Simulation summary

r²SCAN + spin-orbit coupling run on rhombohedral lead oxide Pb2O3 (R-3, no. 148), electron carriers finished: thermopower at 600 K for a doping level of 1e+18 cm⁻³ = -626 μV/K, thermopower at 600 K for a doping level of 1e+19 cm⁻³ = -428 μV/K, thermopower at 600 K for a doping level of 1e+20 cm⁻³ = -235 μV/K, thermopower at 600 K for a doping level of 1e+21 cm⁻³ = -81 μV/K